crystal & theory & remark & result \\
\hline
orthorhombic MoP$_2$(111)/cubic Mg$_2$Si(111) & r2SCAN+rVV10 with HSE06 band edges & this method failed a lab check: a barrier's change between two metals on one substrate & electron injection barrier 0.10 eV; hole injection barrier 0.44 eV \\
P63/mmc Ta4AlC3(0001) on R-3m Ba3P2O8(0001) & r2SCAN+rVV10 & - & shortest interatomic distance across the interface 3.31 Å; interface dipole potential 1.33 eV \\
cubic RuSi(110)/cubic GaP(110) junction & r2SCAN+rVV10 with HSE06 band edges & - & valence band lineup (RuSi measured from GaP) 0.98 eV; conduction band lineup (RuSi measured from GaP) -0.54 eV \\
Al$_3$Sc(111)/NaF(001) & r2SCAN+rVV10 & - & film–substrate separation 2.41 Å \\
film of hexagonal LiO(11-20) on cubic ZnTe(110) & r2SCAN+rVV10 & - & interfacial work of separation 0.52 J/m²; shortest interatomic distance across the interface 2.05 Å; interface dipole potential -1.73 eV \\
Ge/Si$_{0.375}$Ge$_{0.5625}$Sn$_{0.0625}$, pseudomorphic on Ge(001) & HSE06+SOC & - & conduction band lineup (Si$_{0.375}$Ge$_{0.5625}$Sn$_{0.0625}$ measured from Ge) -0.114 eV; valence band lineup (Ge measured from Si$_{0.375}$Ge$_{0.5625}$Sn$_{0.0625}$) 0.174 eV; calculated bandgap of Ge 0.716 eV; calculated bandgap of Si$_{0.375}$Ge$_{0.5625}$Sn$_{0.0625}$ 0.775 eV \\
film of tetragonal AlGaAs$_2$(001) [zincblende (100)] on tetragonal ZnSnP$_2$(100), fit 2 & r2SCAN+rVV10 & - & shortest interatomic distance across the interface 2.36 Å \\
film of A15 Nb$_3$Te(100) on orthorhombic InSbS$_3$(001) & r2SCAN+rVV10 & - & shortest interatomic distance across the interface 2.38 Å; interface dipole potential -0.93 eV \\